[r2SCAN+U+rVV10] orthorhombic NiSO4 (Cmcm): shear modulus = 62 GPa, Young's modulus = 153 GPa